Calculated properties

the aqueous oxidation of the Ge-Ge bond of GeH2(GeH3)-GeH3 (a cluster model of germanium) by ClO⁻, 3 further explicit waters, etchant at 1 mol/L, one-step oxidation by ωB97M-V/SMD//B3LYP-D4 (remark: this method missed its lab check) => ΔG(separated reactants → reactant complex) at 25 °C 28.2 kJ/mol, Gibbs energy of the transition state relative to the separated reactants (2 Ge-O bonds form, Ge-Ge breaks and O-Cl breaks, 25 °C) 129.1 kJ/mol, ΔG(separated reactants → product complex) at 25 °C -305.6 kJ/mol
the aqueous cleavage of the B-O bond of B(OH)2-OSi(OH)3 (a cluster model of borosilicate glass) by H2O2 (keeping its O-O bond), 3 further explicit waters, etchant at 1 mol/L, associative path by ωB97M-V/C-PCM//B3LYP-D4 (remark: this method missed its lab check) => ΔG(separated reactants → reactant complex) at 25 °C 17.3 kJ/mol, G_rel of the 1st intermediate (adduct, T = 25 °C, referenced to separated reactants) 55.1 kJ/mol, TS2 free energy referenced to the free reactants (H-transfer step, T = 25 °C) 68.8 kJ/mol, relative Gibbs energy of the adduct INT2 (25 °C, separated reactants as zero) 60.0 kJ/mol, TS3 free energy vs. free reactants (B-O bond rupture, 25 °C) 57.4 kJ/mol, ΔG(separated reactants → product complex) at 25 °C 26.6 kJ/mol
the aqueous cleavage of the Si-O bond of Si(CH(CH3)2)(OH)2-OSiH3 (a cluster model of a low-k film or a silane's monolayer) by OH⁻, 3 further explicit waters, etchant at 1 mol/L, associative path by LC-ωPBE-D3(BJ)/SMD//B3LYP-D4 (remark: this method missed its lab check) => ΔG(separated reactants → reactant complex) at 25 °C -5.7 kJ/mol, ΔG‡(TS1) vs. separated reactants (Si–O formation, 25 °C) 55.8 kJ/mol, ΔG_IM relative to the sum of the isolated reactants (adduct intermediate, T = 25 °C) 41.8 kJ/mol, Gibbs free energy of TS2 (Si–O bond cleavage) relative to the separated reactants at 25 °C 51.5 kJ/mol, ΔG(separated reactants → product complex) at 25 °C 0.8 kJ/mol
neutral aqueous hydrolysis of SiH₃-Cl at the Si–Cl bond, 3 additional explicit water molecules, pure water, associative mechanism by PBE0-D3(BJ)/SMD//B3LYP-D4 (remark: this method missed its lab check) => ΔG(separated reactants → reactant complex) at 25 °C 18.7 kJ/mol, ΔG_IM relative to the sum of the isolated reactants (adduct intermediate, T = 25 °C) 13.2 kJ/mol, Gibbs free energy ΔG at 25 °C of the second transition state, in which the Si–Cl bond breaks and H is transferred, referenced to infinitely separated reactants 17.8 kJ/mol, ΔG(separated reactants → product complex) at 25 °C -8.9 kJ/mol
the aqueous oxidation of the Ge-Si bond of Ge(OH)3-SiH3 (a cluster model of SiGe) by peracetic acid, 3 further explicit waters, etchant at 1 mol/L, multistep oxidation by LC-ωPBE-D3(BJ)/SMD//B3LYP-D4 (remark: this method missed its lab check) => ΔG(separated reactants → reactant complex) at 25 °C 22.0 kJ/mol, free energy of activation from the separated reactants to the first transition state at 25 °C (Si–O bond formation with 2 hydrogen transfers) 76.9 kJ/mol, G(INT1) − G(separated reactants) at 25 °C with the bond intact 75.5 kJ/mol, TS2 free energy referenced to the free reactants (H-transfer step, T = 25 °C) 78.7 kJ/mol, Gibbs energy of the second intermediate relative to the separated reactants (with the bond whole, 25 °C) 81.8 kJ/mol, Gibbs energy of the third intermediate relative to the separated reactants (with the bond broken and nothing in its place, 25 °C) 37.8 kJ/mol
aqueous cleavage of the Ga-O bond of Ga(OH)2(H2O)-OZn(OH)(H2O)2 (a cluster model of an oxide of In, Ga, Zn or Sn, such as IGZO or ITO) by OH⁻, 1 M etchant, +3 explicit H2O, hydrolytic cleavage by r2SCAN-D4/SMD//B3LYP-D4 (remark: this method missed its lab check; includes the metal's uptake of water; the metal may hold too few waters; forms with a further bridge, which can be much lower, were left out) => ΔG(separated reactants → reactant complex) at 25 °C -36.5 kJ/mol, ΔG_TS relative to the free reactants for Ga–O bond scission at 25 °C -0.3 kJ/mol, ΔG(separated reactants → product complex) at 25 °C -28.7 kJ/mol
Si–O bond-breaking reaction of SiH₂(SiH₃)-OH (a cluster representing silicon) with HF in water, microsolvated by 3 extra waters, 1 mol/L etchant, associative route by ωB97M-V/SMD//B3LYP-D4 (remark: this method missed its lab check) => ΔG(separated reactants → reactant complex) at 25 °C 21.6 kJ/mol, G_rel of the 1st intermediate (adduct, T = 25 °C, referenced to separated reactants) 57.4 kJ/mol, relative Gibbs energy of the adduct INT2 (25 °C, separated reactants as zero) 7.0 kJ/mol, ΔG(separated reactants → product complex) at 25 °C 7.9 kJ/mol
aqueous oxidation of the Si-Si bond of Si(SiH3)F2-SiH3 (a cluster model of silicon) by H2O2 with H3O⁺, 3 additional explicit water molecules, 1 M preassociated etchant, stepwise oxidation by r2SCAN-D4/SMD//B3LYP-D4 (remark: this method missed its lab check) => ΔG(separated reactants → reactant complex) at 25 °C 24.7 kJ/mol, ΔG_IM relative to the sum of the isolated reactants (adduct intermediate, T = 25 °C) 39.9 kJ/mol, ΔG‡ of TS2 for Si–O formation with Si–Si cleavage, O–O cleavage and H transfer at 25 °C, measured from the separated reactants 44.0 kJ/mol, ΔG(separated reactants → product complex) at 25 °C -526.4 kJ/mol
H₃PO₄-mediated Si–O bond cleavage of Si(OH)F₂-OH in water, microsolvated by 3 extra waters, 1 mol/L etchant, associative route by ωB97M-V/SMD//B3LYP-D4 (remark: this method missed its lab check) => ΔG(separated reactants → reactant complex) at 25 °C 17.4 kJ/mol, ΔG‡(TS1) vs. separated reactants (Si–O formation, 25 °C) 33.5 kJ/mol, G_rel of the 1st intermediate (adduct, T = 25 °C, referenced to separated reactants) 21.0 kJ/mol, relative Gibbs energy of the adduct INT2 (25 °C, separated reactants as zero) 29.0 kJ/mol, ΔG(INT3, adduct) vs. separated reactants at 25 °C 30.2 kJ/mol, TS3 free energy vs. free reactants (Si-O bond rupture, 25 °C) 34.5 kJ/mol
wet-etch reaction in which HF₂⁻(aq) breaks the Si-Si bond of silicon native oxide modeled as a SiH(OSiH₃)₂-SiH₃ cluster, microsolvated by 3 extra waters, 1 mol/L etchant, associative route by PBE0-D3(BJ)/SMD//B3LYP-D4 (remark: this method missed its lab check) => ΔG(separated reactants → reactant complex) at 25 °C 39.9 kJ/mol, G_rel of the 1st intermediate (adduct, T = 25 °C, referenced to separated reactants) 38.7 kJ/mol, Gibbs free energy of the second intermediate (bond cleaved, new group on the central atom) relative to the separated reactants at 25 °C 54.6 kJ/mol, ΔG(TS3, 2 H transfers) vs. separated reactants at 25 °C 61.0 kJ/mol, ΔG(separated reactants → product complex) at 25 °C -90.3 kJ/mol
cleavage of the Si–N bond of the silicon nitride cluster model SiF₃-N(SiH₃)₂ by HCl in aqueous solution, 3 extra explicit H2O, [preassociated etchant] = 1 M, associative mechanism by ωB97M-V/SMD//B3LYP-D4 (remark: this method missed its lab check) => ΔG(separated reactants → reactant complex) at 25 °C 27.5 kJ/mol, ΔG‡(TS1) vs. separated reactants (Si–O formation, 25 °C) 46.5 kJ/mol, G_rel of the 1st intermediate (adduct, T = 25 °C, referenced to separated reactants) 38.0 kJ/mol, TS2 free energy referenced to the free reactants (H-transfer step, T = 25 °C) 46.3 kJ/mol, relative Gibbs energy of the adduct INT2 (25 °C, separated reactants as zero) 42.5 kJ/mol, ΔG(TS3, H transfer) vs. separated reactants at 25 °C 53.8 kJ/mol
aqueous cleavage of the Sn-O bond of Sn(CH3)(OH)2-OSn(OH)2CH3 (a cluster model of a tin-oxo resist) by H2O2 (keeping its O-O bond), 3 extra explicit H2O, [etchant] = 1 M, incoming ligand coordinates to the metal first by ωB97M-V/C-PCM//B3LYP-D4 (remark: this method missed its lab check; includes the metal's uptake of water; the metal may hold too few waters; forms with a further bridge, which can be much lower, were left out) => ΔG(separated reactants → reactant complex) at 25 °C -18.8 kJ/mol, free energy of activation from the separated reactants to the first transition state at 25 °C (Sn–O bond formation with 2 hydrogen transfers) -3.4 kJ/mol, Gibbs energy change at 25 °C from the separated reactants to the first intermediate (bond uncleaved, metal bearing a new group other than water) -22.7 kJ/mol, ΔG(separated reactants → TS2) at 25 °C with 2 H transfers in TS2 13.0 kJ/mol, Gibbs energy of the 2nd intermediate with respect to the infinitely separated reactants at 25 °C (bond retained, new group other than water coordinated to the metal) -4.2 kJ/mol, TS3 free energy vs. free reactants (Sn-O bond rupture, 25 °C) 14.3 kJ/mol
the aqueous oxidation of the Si-H bond of Si(SiH3)(SnH3)(OH)-H (a cluster model of SiGeSn) by peracetic acid, 3 further explicit waters, etchant at 1 mol/L, multistep oxidation by PBE0-D3(BJ)/SMD//B3LYP-D4 (remark: this method missed its lab check) => ΔG(separated reactants → reactant complex) at 25 °C 13.4 kJ/mol, free energy of activation from the separated reactants to the first transition state at 25 °C (Si–O bond formation with 2 hydrogen transfers) 63.4 kJ/mol, ΔG_IM relative to the sum of the isolated reactants (adduct intermediate, T = 25 °C) 60.3 kJ/mol, ΔG(25 °C) for separated reactants → TS2 (Si–H and O–O cleavage with H–O formation and H transfer) 92.4 kJ/mol, ΔG(separated reactants → product complex) at 25 °C -417.4 kJ/mol
aqueous cleavage of the In-O bond of In(OH)2(H2O)-OGa(OH)2(H2O) (a cluster model of an oxide of In, Ga, Zn or Sn, such as IGZO or ITO) by oxalic acid, 3 extra explicit H2O, [etchant] = 1 M, incoming ligand coordinates to the metal first by ωB97M-V/SMD//B3LYP-D4 (remark: this method missed its lab check; includes the metal's uptake of water; the metal may hold too few waters; forms with a further bridge, which can be much lower, were left out) => ΔG(separated reactants → reactant complex) at 25 °C -8.7 kJ/mol, ΔG‡(TS1) vs. separated reactants (In–O formation, 25 °C) 12.5 kJ/mol, Gibbs energy change at 25 °C from the separated reactants to the first intermediate (bond uncleaved, metal bearing a new group other than water) -48.1 kJ/mol, Gibbs energy of the 2nd intermediate with respect to the infinitely separated reactants at 25 °C (bond retained, new group other than water coordinated to the metal) -110.2 kJ/mol, TS3 free energy vs. free reactants (In-O bond rupture, 25 °C) -38.4 kJ/mol, ΔG(separated reactants → product complex) at 25 °C -72.9 kJ/mol
H₂F₃⁻-mediated Si–N bond breaking in the SiF₃-NHSiH₃ cluster model of silicon nitride in water, microsolvated by 3 extra waters, 1 mol/L etchant, associative route by ωB97M-V/C-PCM//B3LYP-D4 (remark: this method missed its lab check) => ΔG(separated reactants → reactant complex) at 25 °C 27.4 kJ/mol, Gibbs energy of activation for TS1 measured from the separated reactants (Si-F formation and H transfer, 25 °C) 36.9 kJ/mol, G_rel of the 1st intermediate (adduct, T = 25 °C, referenced to separated reactants) -12.5 kJ/mol, TS2 free energy referenced to the free reactants (H-transfer step, T = 25 °C) 6.7 kJ/mol, relative Gibbs energy of the adduct INT2 (25 °C, separated reactants as zero) -15.7 kJ/mol, relative Gibbs energy of the third transition state (Si-O bond formation, 25 °C, separated reactants = 0) -7.6 kJ/mol
the aqueous cleavage of the Si-N bond of Si(NH2)2F-NHSiH3 (a cluster model of silicon nitride) by H3PO4 with H3O⁺, 3 further explicit waters, etchant at 1 mol/L, its parts already together, associative path by r2SCAN-D4/SMD//B3LYP-D4 (remark: this method missed its lab check) => ΔG(separated reactants → reactant complex) at 25 °C -22.3 kJ/mol, G_rel of the 1st intermediate (adduct, T = 25 °C, referenced to separated reactants) -51.5 kJ/mol, ΔG(separated reactants → TS2) at 25 °C with 3 H transfers in TS2 -56.5 kJ/mol, relative Gibbs energy of the adduct INT2 (25 °C, separated reactants as zero) -88.2 kJ/mol, relative Gibbs energy of the third transition state (Si-O bond formation, 25 °C, separated reactants = 0) -39.3 kJ/mol, ΔG(INT3, adduct) vs. separated reactants at 25 °C -89.3 kJ/mol
aqueous acid attack by H₃O⁺ on cluster-modeled SiGe (GeH₂(SiH₃)-SiH₃) with hydrolytic Ge-Si bond rupture, direct mechanism with no adduct intermediate, 3 additional explicit waters, etchant concentration 1 mol/L by r2SCAN-D4/SMD//B3LYP-D4 (remark: this method missed its lab check) => ΔG(separated reactants → reactant complex) at 25 °C 36.6 kJ/mol, free-energy barrier from the separated reactants at 25 °C for forming Ge–O and breaking Ge–Si with 2 H transfers 190.6 kJ/mol, ΔG(separated reactants → product complex) at 25 °C 43.1 kJ/mol
the aqueous cleavage of the Si-Si bond of Si(OH)F-Si on an edge of a ten-atom cage cut from silicon and capped with H, as on a (100) face (a cluster model of silicon) by HF2⁻, 3 further explicit waters, etchant at 1 mol/L, associative path by r2SCAN-D4/SMD//B3LYP-D4 (remark: this method missed its lab check) => ΔG(separated reactants → reactant complex) at 25 °C 7.7 kJ/mol, ΔG‡(TS1) vs. separated reactants (Si–F formation, 25 °C) 26.7 kJ/mol, G_rel of the 1st intermediate (adduct, T = 25 °C, referenced to separated reactants) 5.6 kJ/mol, Gibbs free energy of TS2 (Si–Si bond cleavage) relative to the separated reactants at 25 °C 27.8 kJ/mol, Gibbs free energy of the second intermediate (bond cleaved, new group on the central atom) relative to the separated reactants at 25 °C 15.6 kJ/mol, ΔG(TS3, H transfer) vs. separated reactants at 25 °C 15.3 kJ/mol
Si–N bond cleavage by H₃PO₄ together with H₃O⁺ in the silicon nitride cluster model SiF₃-N(SiH₃)₂ in aqueous solution, 3 extra explicit H2O, [preassociated etchant] = 1 M, associative mechanism by r2SCAN-D4/SMD//B3LYP-D4 (remark: this method missed its lab check) => ΔG(separated reactants → reactant complex) at 25 °C 27.5 kJ/mol, ΔG‡(TS1) vs. separated reactants (Si–O formation, 25 °C) 33.1 kJ/mol, G_rel of the 1st intermediate (adduct, T = 25 °C, referenced to separated reactants) 21.1 kJ/mol, TS2 free energy referenced to the free reactants (H-transfer step, T = 25 °C) 28.4 kJ/mol, relative Gibbs energy of the adduct INT2 (25 °C, separated reactants as zero) 11.7 kJ/mol, TS3 free energy vs. free reactants (Si-N bond rupture, 25 °C) 24.2 kJ/mol
aqueous cleavage of the Sb-O bond of Sb(OH)2-OSb(OH)2 (a cluster model of the native oxide of a III-V compound of Sb) by OH⁻, microsolvated by 3 extra waters, 1 mol/L etchant, associative route by ωB97M-V/SMD//B3LYP-D4 (remark: this method missed its lab check) => ΔG(separated reactants → reactant complex) at 25 °C 3.9 kJ/mol, Gibbs energy of activation for TS1 measured from the separated reactants (Sb-O formation and H transfer, 25 °C) 25.3 kJ/mol, ΔG_IM relative to the sum of the isolated reactants (adduct intermediate, T = 25 °C) 9.0 kJ/mol, Gibbs energy of the second transition state relative to the separated reactants (Sb-O forms and Sb-O breaks, 25 °C) 26.1 kJ/mol, ΔG(separated reactants → product complex) at 25 °C 15.4 kJ/mol
the aqueous cleavage of the Si-O bond of Si(OSiH3)2(OH)-OSiH3 (a cluster model of SiO2) by HF2⁻, 3 further explicit waters, etchant at 1 mol/L, associative path by LC-ωPBE-D3(BJ)/SMD//B3LYP-D4 (remark: this method missed its lab check) => ΔG(separated reactants → reactant complex) at 25 °C 24.7 kJ/mol, free energy of activation from the separated reactants to the first transition state at 25 °C (Si–F bond formation with 2 hydrogen transfers) 55.1 kJ/mol, G_rel of the 1st intermediate (adduct, T = 25 °C, referenced to separated reactants) 40.3 kJ/mol, TS2 free energy referenced to the free reactants (H-transfer step, T = 25 °C) 48.5 kJ/mol, relative Gibbs energy of the adduct INT2 (25 °C, separated reactants as zero) 44.1 kJ/mol, TS3 free energy vs. free reactants (Si-O bond rupture, 25 °C) 52.7 kJ/mol
the aqueous cleavage of the Ga-As bond of Ga(OH)2(H2O)-AsH2 (a cluster model of GaAs) by water, 3 further explicit waters, in pure water, hydrolysis by ωB97M-V/C-PCM//B3LYP-D4 (remark: this method missed its lab check; includes the metal's uptake of water; the metal may hold too few waters) => ΔG(separated reactants → reactant complex) at 25 °C -11.4 kJ/mol, TS1 Gibbs energy minus the sum of the isolated reactant Gibbs energies (H transfer, T = 25 °C) 79.2 kJ/mol, relative Gibbs free energy of the intermediate at 25 °C (bond not yet cleaved, nothing new on the metal centre apart from water, separated reactants = 0) 52.8 kJ/mol, ΔG(separated reactants → product complex) at 25 °C 5.3 kJ/mol
Si-C bond breaking by H₃PO₄ in the water-solvated Si(OH)₃-CH₃ cluster model of a low-permittivity organosilicate, 3 more waters included explicitly, 1 mol dm⁻³ etchant, proceeds dissociatively by LC-ωPBE-D3(BJ)/SMD//B3LYP-D4 (remark: this method missed its lab check) => ΔG(separated reactants → reactant complex) at 25 °C 19.6 kJ/mol, Gibbs energy of the first transition state relative to the separated reactants (Si-C breaks and 2 H transfers, 25 °C) 171.1 kJ/mol, relative Gibbs free energy of the intermediate at 25 °C (bond broken and not replaced, separated reactants = 0) 147.8 kJ/mol, relative Gibbs energy of TS2 at 25 °C (forming Si–O bond, 4 H transfers, separated reactants = 0) 160.7 kJ/mol, ΔG(separated reactants → product complex) at 25 °C -68.7 kJ/mol
the aqueous oxidation of the Si-Si bond of Si(SiH3)(OH)2-SiH3 (a cluster model of silicon) by H2O2, 3 further explicit waters, etchant at 1 mol/L, multistep oxidation by ωB97M-V/SMD//B3LYP-D4 (remark: this method missed its lab check) => ΔG(separated reactants → reactant complex) at 25 °C 20.6 kJ/mol, G_rel of the 1st intermediate (adduct, T = 25 °C, referenced to separated reactants) 73.6 kJ/mol, TS2 free energy referenced to the free reactants (H-transfer step, T = 25 °C) 81.9 kJ/mol, relative Gibbs energy of the adduct INT2 (25 °C, separated reactants as zero) 45.9 kJ/mol, Gibbs energy of the third transition state relative to the separated reactants (Si-O forms, Si-Si breaks, O-O breaks and 3 H transfers, 25 °C) 86.6 kJ/mol, ΔG(separated reactants → product complex) at 25 °C -533.6 kJ/mol
Si-O scission by HF with HOAc (aqueous, SiO₂ modeled as the cluster Si(OH)₂F-OSiH₃), 3 extra explicit H2O, [preassociated etchant] = 1 M, associative mechanism by LC-ωPBE-D3(BJ)/SMD//B3LYP-D4 (remark: this method missed its lab check) => ΔG(separated reactants → reactant complex) at 25 °C 20.2 kJ/mol, ΔG‡(TS1) vs. separated reactants (Si–F formation, 25 °C) 45.6 kJ/mol, G_rel of the 1st intermediate (adduct, T = 25 °C, referenced to separated reactants) 16.1 kJ/mol, TS2 free energy referenced to the free reactants (H-transfer step, T = 25 °C) 29.0 kJ/mol, relative Gibbs energy of the adduct INT2 (25 °C, separated reactants as zero) 30.6 kJ/mol, TS3 free energy vs. free reactants (Si-O bond rupture, 25 °C) 36.4 kJ/mol
aqueous cleavage of the Si-O bond of Si(CH3)3-OSi(OH)3 (a cluster model of a silylated oxide or low-k film) by F⁻, microsolvated by 3 extra waters, 1 mol/L etchant, associative route by DLPNO-CCSD(T)/CBS//B3LYP-D4 plus ωB97M-V/SMD solvation (remark: this method missed its lab check) => ΔG(separated reactants → reactant complex) at 25 °C 23.5 kJ/mol, ΔG‡(TS1) vs. separated reactants (Si–F formation, 25 °C) 97.3 kJ/mol, ΔG_IM relative to the sum of the isolated reactants (adduct intermediate, T = 25 °C) 81.5 kJ/mol, Gibbs free energy of TS2 (Si–O bond cleavage) relative to the separated reactants at 25 °C 87.7 kJ/mol, ΔG(separated reactants → product complex) at 25 °C 56.5 kJ/mol
aqueous reaction Si(NH₂)₂F-NHSiH₃ + F⁻ (Si–N cleavage, SiN_x cluster model), microsolvated by 6 extra waters, 1 mol/L etchant, associative route by r2SCAN-D4/SMD//B3LYP-D4 (remark: this method missed its lab check) => ΔG(separated reactants → reactant complex) at 25 °C 4.7 kJ/mol, ΔG‡(TS1) vs. separated reactants (Si–O formation, 25 °C) 37.7 kJ/mol, G_rel of the 1st intermediate (adduct, T = 25 °C, referenced to separated reactants) 27.2 kJ/mol, ΔG(separated reactants → TS2) at 25 °C with 2 H transfers in TS2 37.4 kJ/mol, relative Gibbs energy of the adduct INT2 (25 °C, separated reactants as zero) 32.4 kJ/mol, ΔG(TS3, H transfer) vs. separated reactants at 25 °C 34.9 kJ/mol
aqueous cleavage of the Si-O bond of Si(OSi(OH)3)(OH)2-OSi(OH)3 (a cluster model of SiO2) by F⁻, microsolvated by 3 extra waters, 1 mol/L etchant, associative route by r2SCAN-D4/SMD//B3LYP-D4 (remark: this method missed its lab check) => ΔG(separated reactants → reactant complex) at 25 °C -24.7 kJ/mol, ΔG‡(TS1) vs. separated reactants (Si–F formation, 25 °C) 19.2 kJ/mol, ΔG_IM relative to the sum of the isolated reactants (adduct intermediate, T = 25 °C) -1.3 kJ/mol, Gibbs free energy of TS2 (Si–O bond cleavage) relative to the separated reactants at 25 °C 31.7 kJ/mol, ΔG(separated reactants → product complex) at 25 °C -3.0 kJ/mol
the aqueous oxidation of the Si-Si bond of Si(OSiH3)(SiH3)(OH)-SiH3 (a cluster model of silicon with oxygen) by HO2⁻, 3 further explicit waters, etchant at 1 mol/L, multistep oxidation by PBE0-D3(BJ)/SMD//B3LYP-D4 (remark: this method missed its lab check) => ΔG(separated reactants → reactant complex) at 25 °C -19.5 kJ/mol, ΔG‡(TS1) vs. separated reactants (Si–O formation, 25 °C) 18.2 kJ/mol, ΔG_IM relative to the sum of the isolated reactants (adduct intermediate, T = 25 °C) -2.5 kJ/mol, ΔG‡ of TS2 for Si–O formation with Si–Si cleavage, O–O cleavage and H transfer at 25 °C, measured from the separated reactants 7.1 kJ/mol, ΔG(separated reactants → product complex) at 25 °C -541.5 kJ/mol
Si–Si cleavage step in silicon wet etching by aqueous OH⁻ with N(CH₃)₄⁺ (cluster model Si(SiH₃)₂(OH)-SiH₃), 3 extra explicit H2O, [preassociated etchant] = 1 M, associative mechanism by ωB97M-V/SMD//B3LYP-D4 (remark: this method missed its lab check) => ΔG(separated reactants → reactant complex) at 25 °C -21.9 kJ/mol, ΔG‡(TS1) vs. separated reactants (Si–O formation, 25 °C) 28.7 kJ/mol, G_rel of the 1st intermediate (adduct, T = 25 °C, referenced to separated reactants) 1.6 kJ/mol, Gibbs free energy of TS2 (Si–Si bond cleavage) relative to the separated reactants at 25 °C 10.6 kJ/mol, Gibbs free energy of the second intermediate (bond cleaved, new group on the central atom) relative to the separated reactants at 25 °C -10.0 kJ/mol, ΔG(TS3, H transfer) vs. separated reactants at 25 °C -6.6 kJ/mol
cleavage of the Hf–O bond of Hf(OH)₃–OSi(OH)₃, a molecular model of hafnium silicate, by HF together with H₃O⁺ in water, microsolvated by 3 additional H2O, c(preassociated etchant) = 1 mol/L, entering ligand first adds to the metal center by PBE0-D3(BJ)/SMD//B3LYP-D4 (remark: this method missed its lab check; includes the metal's uptake of water; the metal may hold too few waters; forms with a further bridge, which can be much lower, were left out) => ΔG(separated reactants → reactant complex) at 25 °C -73.8 kJ/mol, ΔG‡(TS1) vs. separated reactants (Hf–F formation, 25 °C) -40.7 kJ/mol, Gibbs energy change at 25 °C from the separated reactants to the first intermediate (bond uncleaved, metal bearing a new group other than water) -114.8 kJ/mol, TS2 free energy referenced to the free reactants (H-transfer step, T = 25 °C) -74.6 kJ/mol, Gibbs energy of the 2nd intermediate with respect to the infinitely separated reactants at 25 °C (bond retained, new group other than water coordinated to the metal) -77.2 kJ/mol, TS3 free energy vs. free reactants (Hf-O bond rupture, 25 °C) -47.8 kJ/mol
aqueous oxidation of the Si-H bond of Si(OSiH3)(SiH3)(OH)-H (a cluster model of silicon with oxygen) by peracetic acid, reactants plus 3 explicit H2O, etchant conc. 1 M, multistep oxidative route by r2SCAN-D4/SMD//B3LYP-D4 (remark: this method missed its lab check) => ΔG(separated reactants → reactant complex) at 25 °C 15.2 kJ/mol, free energy of activation from the separated reactants to the first transition state at 25 °C (Si–O bond formation with 2 hydrogen transfers) 47.9 kJ/mol, ΔG_IM relative to the sum of the isolated reactants (adduct intermediate, T = 25 °C) 44.9 kJ/mol, ΔG(25 °C) for separated reactants → TS2 (Si–H and O–O cleavage with H–O formation and H transfer) 49.2 kJ/mol, ΔG(separated reactants → product complex) at 25 °C -435.0 kJ/mol